formula, space group, system, theory, remark, result
rhombohedral Sn3Hf3N8, "R-3m, no. 166", "+2% biaxial strain in the (11-20) plane, other dimensions held", DFT (PBEsol), doubtful, strain energy 14.32 meV per atom
Al3B5C, Amm2, -1.5% biaxial strain in the (001) plane, PET-OMAD-S (machine-learned potential), -, strain energy 5.127 meV per atom; half-trace of the in-plane stress tensor (compression negative) -6.775 GPa
W2SeTe3, -, "sheet, +3% uniaxial strain in its plane, at right angles to a shortest lattice vector, other dimensions held", DFT (PBE), -, strain energy 8.471 meV per atom; uniaxial stress (tension positive) 2.594 N/m
Cd3Hg2S2Te3, Cm, "+3% biaxial strain in the (001) plane, other dimensions held", DFT (r2SCAN), doubtful: it includes the strain energy of another functional's geometry, strain energy -18.71 meV per atom
orthorhombic NbMnLi2O4, "Imma, no. 74", +1.5% biaxial strain in the (010) plane, MACE-MPA-0 (machine-learned potential), -, strain energy 2.700 meV per atom; half-trace of the in-plane stress tensor (compression negative) 2.689 GPa
orthorhombic tridymite (silica), "C2221, no. 20", +1% uniaxial strain along [001], Tersoff (force field), -, strain energy 0.226 meV per atom; σ_uniaxial (tensile > 0) 0.439 GPa
Si8C7Ge, Pm, -1% biaxial strain in the (001) plane, PET-OMAD-S (machine-learned potential), -, strain energy 3.139 meV per atom; half-trace of the in-plane stress tensor (compression negative) -4.575 GPa
LiAg3, P63/mmc, +2% biaxial strain in the (0001) plane, LDA (VWN), doubtful: it includes the strain energy of another functional's geometry, strain energy 13.27 meV per atom
MnFe2Ni2, I4mm, "+2% uniaxial strain along [001], other dimensions held", MEAM (force field), -, strain energy 3.065 meV per atom; σ_uniaxial (tensile > 0) 4.176 GPa
monoclinic Ni3Pt5Ge2Si6, "Pm, no. 6", +2.25% uniaxial strain along [100], PET-OMat-S (machine-learned potential), -, strain energy 3.560 meV per atom; σ_uniaxial (tensile > 0) 3.343 GPa
orthorhombic Ni3CoSi8, "Cmmm, no. 65", +0.5% biaxial strain in the (001) plane, GFN1-xTB (tight binding), -, strain energy 0.270 meV per atom; half-trace of the in-plane stress tensor (compression negative) 0.713 GPa
rhombohedral In7P5As2, "R3m, no. 160", +0.5% biaxial strain in the (0001) plane, SevenNet-0 (machine-learned potential), -, strain energy 0.463 meV per atom; half-trace of the in-plane stress tensor (compression negative) 0.536 GPa